Simulation summary

formula; space group; method; remark; enthalpy of mixing ΔH_mix from the C2/m end members TaAs2 and TaP2 [meV atom⁻¹]
triclinic ordered TaAs0.5P1.5; P1; M06-SX; doubtful: it includes the strain energy of another functional's geometry; 3.620